Task: estimate the DFT-PBEsol result for SiGe (P3̄m1) (+1% biaxial strain parallel to (0001)).
Answer: bulk modulus B 75 GPa

Task: estimate the DFT (r2SCAN) result for RuPtAgGa (F4̄3m).
Answer: bulk modulus B 199 GPa